Calculated properties

TaFe0.5Ru0.5P (Pnma), random substitutional alloy
functional: DFT (r2SCAN)
heat of mixing: 18.3 meV atom⁻¹
interaction parameter Ω: 0.219 eV per shared site
crystallographic density Dx: 12.15 g/cm^3
excess volume relative to Vegard's law: 0.4 %

Ti3Al0.5In0.5C (Pm-3m), random alloy
functional: DFT (r2SCAN)
heat of mixing: -2.3 meV atom⁻¹
interaction parameter Ω: -0.046 eV per shared site
crystallographic density Dx: 5.08 g/cm^3
excess volume relative to Vegard's law: 0.0 %

MnCaSiO4 (Pnma), random substitutional alloy
functional: r²SCAN+U
heat of mixing: 12.8 meV atom⁻¹
interaction parameter Ω: 0.179 eV per shared site
crystallographic density Dx: 3.51 g/cm^3
excess volume relative to Vegard's law: 0.0 %

GeSe0.75S1.25 (I-42d), random substitutional alloy
functional: r²SCAN+rVV10
heat of mixing: 5.5 meV atom⁻¹
interaction parameter Ω: 0.035 eV per shared site
crystallographic density Dx: 3.84 g/cm^3
excess volume relative to Vegard's law: 0.5 %